formula & system & theory & remark & change in the ferromagnetic slab's spin moment on coating [μB per molecule] \\
\hline
bare Co(0001) & ordered monolayer of the thiol C11H22S (R-SH → RS* + ½ H2, R = undec-10-enyl), 3.81 molecules per nm², 1 per cell & r²SCAN+rVV10 on rev-vdW-DF2 geometries & not checked against measurements; uncertain by about 0.2 μB & 0.1 \\
clean Ni(111) & ordered monolayer of the amine C18H39N (R-NH2 → RNH2*, R = octadecyl), 5.5 molecules per nm², 2 per cell & optB88-vdW on rev-vdW-DF2 geometries & not checked against measurements; uncertain by about 0.2 μB & -0.2 \\